{"compound": "Fe3Pd", "space_group": "Pm-3n", "method": "r²SCAN", "formation energy from the elements [eV atom⁻¹]": -0.01}
{"compound": "monoclinic cupric oxide", "system": "element: Cu", "method": "r²SCAN+U+rVV10", "electric field gradient V_zz at the Cu site [10²¹ V/m²]": -5.80, "copper quadrupole asymmetry parameter": 0.28, "⁶³Cu quadrupole coupling constant [MHz]": 30.84, "⁶³Cu nuclear quadrupole resonance frequency [MHz]": 15.62}
{"compound": "Mn4(OH)9F7·H2O", "space_group": "P1", "method": "r²SCAN+rVV10", "volume [Å³/atom]": 9.4}
{"compound": "Zn4PNCl2", "space_group": "I-42m", "method": "r²SCAN+rVV10", "magnetic moment [Bohr magnetons per atom]": 0.00}